Calculated properties

| compound | symmetry | theory | In2AlAs3–Ga2AlAs3 mixing energy (Pm endmembers as reference) [meV/atom] |
|---|---|---|---|
| InGa3Al2As6 | Pm | PET-OMat-S (machine-learned potential) | 9.153 |